Computed values

Compound, Symmetry, Method, Electronic contribution to the dielectric constant (r2SCAN)
LiCuGe2Te3, Cm, "r²SCAN, on the structure from HSE06", 21.81